Calculated properties

| formula | symmetry | system | theory | result |
|---|---|---|---|---|
| LiEuLuS3 | C2/m, No. 12 | - | DFT (r2SCAN) | (ρλ)_max (worst transport axis) 578 ×10⁻¹⁶ Ω m² |
| Ti2NbRh5 | Pbam, No. 55 | - | DFT (r2SCAN) | density of states at the Fermi level 0.40 per eV per atom |
| FrAgGeF6 | P312, No. 149 | - | r2SCAN + spin-orbit coupling | r2SCAN band gap with spin-orbit coupling 3.36 eV |
| C32H16I2N8Sn | P-1, No. 2 | - | r2SCAN + spin-orbit coupling | spin splitting ΔEVB 0.00 meV; spin-splitting coefficient αVB 0.00 eV Å; conduction band spin-splitting energy 0.00 meV; linear spin-splitting coefficient of the conduction band 0.00 eV Å |
| Mg2TaPt9 | P4/mmm | - | DFT (r2SCAN) | interband ε2 at 3 eV 17; interband ε2 at 5 eV 6.8 |
| ScRh4Ga3 | R-3m | - | DFT (r2SCAN) | B0 195 GPa |
| Y3MgAg4 | P4/mmm, No. 123 | - | DFT (r2SCAN) | E_f -0.28 eV/atom |
| MgCu3 | Pm-3m, No. 221 | - | DFT (r2SCAN) | density of states at the Fermi level 0.30 per eV per atom |
| Tl2Pb2TeO6 | C2/m, No. 12 | - | DFT (r2SCAN) | r2SCAN Eg w/o SOC 2.07 eV |
| TlPb2NpBr8 | P2/m | - | r2SCAN+rVV10 | spontaneous magnetization 0.11 T |
| ErZnTl | P63/mmc, No. 194 | - | DFT (r2SCAN) | elastic constant C11 149 GPa; elastic constant C12 56.0 GPa; elastic constant C13 44.8 GPa; elastic constant C33 94.3 GPa; elastic constant C44 53.4 GPa |
| Ba2Ag3Ga5 | P-4m2, No. 115 | - | DFT (r2SCAN) | interband ε2 at 0.5 eV 60; interband ε2 at 0.75 eV 35; interband ε2 at 1 eV 34; interband ε2 at 1.25 eV 25; interband ε2 at 1.5 eV 30; interband ε2 at 2 eV 16 |
| MgInGaO4 | R3m, No. 160 | - | DFT (r2SCAN) | bulk modulus divided by modulus of rigidity 2.52; speed of sound (longitudinal) 6.80 km s⁻¹; transverse elastic wave velocity vt 3.46 km s⁻¹; vm 3.88 km s⁻¹; Debye temperature TD 510 K; minimal lattice thermal conductivity (k_min) 1.5 W/m-K |
| Cs2KDyCl6 | Fm-3m, No. 225 | - | r2SCAN+rVV10 | cell volume per atom 33.9 A^3/atom |
| GdYbAg2 | Fm-3m | 155Gd Mössbauer spectrum | DFT (r2SCAN) | Gd isomer shift relative to the SmPd3 source 0.22 mm/s; Gd Mössbauer quadrupole coupling constant e²qQ -0.20 mm/s; Vzz(Gd) -0.45 ×10²¹ V/m²; electric field gradient asymmetry η at the gadolinium nucleus 0.00 |
| ordered Sr1.5Ca0.5Bi | Ibam, No. 72 | - | hybrid DFT (HSE06) | highest Ca on-site moment magnitude within atom-centered spheres 0.23 μ_B; highest Sr on-site moment magnitude within atom-centered spheres 0.20 μ_B |
| ordered Mg0.5Zn0.5Ga | P4/mmm, No. 123 | - | DFT (r2SCAN) | interband ε2 at 3 eV 7.6; interband ε2 at 5 eV 1.9 |
| Y2RhBi | P21/m, No. 11 | - | r2SCAN+rVV10 | E_f -0.92 eV/atom |
| Mg8RhAg2 | C2/m, No. 12 | - | DFT (r2SCAN) | density of states at the Fermi level 0.33 per eV per atom |
| Cs2PbMnCl6 | Fm-3m, No. 225 | - | r2SCAN+U+rVV10 | mean Cs Bader volume 39.0 Å^3; mean Pb Bader volume 22.7 Å^3; mean Mn Bader volume 11.0 Å^3; mean Cl Bader volume 32.2 Å^3 |
| C9H11NOS | P-1, No. 2 | - | r2SCAN+rVV10 | occupation n_2p per N atom 3.6; mean energy of the filled nitrogen 2p states measured from the valence band edge -6.15 eV; occupation n_3p per S atom 4.4; mean energy of the filled sulfur 3p states measured from the valence band edge -1.35 eV |
| LaPd2Zn | Pnma | - | DFT (r2SCAN) | La 5d PDOS at EF (states/eV/La atom) 0.89; La 4f PDOS at EF (states/eV/La atom) 0.091; Pd 4d PDOS at EF (states/eV/Pd atom) 0.14; Zn 3d PDOS at EF (states/eV/Zn atom) 0.011 |
| CoP3O9 | P-1, No. 2 | - | r2SCAN+U | cell volume per atom 13.0 A^3/atom |
| C20H8S2 | P21/c, No. 14 | - | r2SCAN+rVV10 | electron effective mass me* along the b direction 7.8 mₑ; electron effective mass at 3° from the a axis 8.8 mₑ |